[PBE0-D3(BJ) on r2SCAN+rVV10 geometries] Zn2SiO4 glass, reaction Zn-O + HF → Zn-F + H-O of one molecule with one Zn-O bond, one 2.04 Å bond, chosen for its low-lying saddle point, between the attacked Zn (bonded to 5 O) and the leaving O (bonded to 1 Si and 2 Zn, at 104° and 125° to the bond) (remark: a learned potential made the glass): theoretical supercell bandgap at the Γ point prior to insertion of the molecule = 4.85 eV
[B3LYP-D4/C-PCM with 12 explicit outer waters] [FeI(H2O)5]⁺(aq), high-spin octahedral, S = 2: average Fe–I bond length = 2.975 Å, Fe–water bond distance (avg.) = 2.162 Å, number of hydrogen bonds accepted from the solute by outer-shell water molecules = 9, number of H-bonds accepted by the solute from the outer waters = 6
[ωB97M-V/SMD//B3LYP-D4 with no outer waters] [Cu(C3H4N2)2(OH)(H2O)2]⁺(aq), square pyramidal, doublet, ligand bound by 2 ring N, protonated at ring N ×2; ligand, in any protonation state: imidazole: lowest Wiberg bond order from Cu to the ligand's ring N = 0.22, highest Wiberg bond order from Cu to the ligand's ring N = 0.24, WBI(Cu–OH) = 0.32, lowest Cu–OH2 Wiberg bond index = 0.05, largest Cu–water Wiberg bond order = 0.13
[r2SCAN ΔSCF on r2SCAN+rVV10 geometries] trimethylsilylated α-cristobalite SiO2(101) (2.4 OSiMe3/nm², 2.4 OH/nm²), O atom (in Cl2OS; bonded to S, and to Si of the surface) of reacted SOCl2 (turned into CH3Cl2OS (with CH3 from the slab, on Si)), coverage = 0.61/nm2 (remark: not checked against measurements; one of several forms of this termination; other products may be lower): O 1s core-level shift (CLS) from the line of O bound to S in gas-phase SOCl2 = -2.54 eV, initial-state contribution to the O 1s core-level shift relative to O bonded to S in gas-phase SOCl2 = -1.37 eV, electronic relaxation part of the oxygen 1s XPS shift, referenced to O attached to S in SOCl2 vapour = -1.17 eV
[rev-vdW-DF2] clean silver (111) surface, ordered monolayer of the phosphonic acid C8H19O3P (R-PO(OH)2 → RPO3* + H2, R = octyl), 3.97 molecules/nm², 2 per cell (remark: this kind of calculation missed its lab check; such changes were mostly too negative): work function shift relative to the uncoated surface = 0.48 eV
[r2SCAN+rVV10//rev-vdW-DF2] Ru(chd) adsorbed on Ru/Si-terminated CsCl-type RuSi(110) precovered with 14.4 Si per nm², 0.97 nm² cell, chd: 1,3-cyclohexadiene (remark: the same calculation in rev-vdW-DF2 missed its lab check on clean surfaces; the surface itself rearranges): formation energy, ΔE_form, using solid Ru, CH4 gas and H2 gas as references = 5.29 eV, change in E_ads with respect to the pristine surface (positive = less strongly bound) = -1.14 eV
[LDA] ferroelectric orthorhombic ZrO2 (space group Pca21) with 6.25% of the anion sites occupied by S, zero stress, Zr32O60S4 supercell, homogeneous switching via Pbcm with O atoms crossing the cation planes (remark: not checked against measurements): energy barrier for polarization reversal = 67.2 meV per formula unit, energy offset of the reversed-polarization state from the starting state, without dopant migration = -0.3 meV per formula unit, Ps along c (ΔP/2) = 51.9 μC/cm²
[optB88-vdW//rev-vdW-DF2] the reaction Hf(N(CH3)2)4(g) + 9/2 (CH3)3CNH2(g) → HfN(s) + CH3C(CH2)CH3(g) + 4 CH3NCH2(g) + 7/2 HCN(g) + 21/2 CH4(g) (remark: this method missed its lab check, putting depositions too far uphill): electronic contribution to the reaction energy = 6.27 eV, Gibbs reaction energy at 200 °C, all gases at 1 bar each = -4.61 eV, Gibbs reaction energy at 300 °C, all gases at 1 bar each = -6.56 eV, Gibbs reaction energy at 400 °C, all gases at 1 bar each = -8.50 eV